LiAgIn2Se4 (space group Aem2) by optB88-vdW (remark: doubtful: it includes the strain energy of another functional's geometry) => energy relative to the I-4 ordering 34.68 meV/atom
beta-BeO by HSE06 hybrid DFT => me* 0.57 m_e
GaTeS (space group P21/c) by PET-OMAD-S (machine-learned potential) => E_form -0.40 eV atom⁻¹
Nb3As2 (space group P4/m) by SevenNet-l3i5 (machine-learned potential) => bulk modulus B0 166 GPa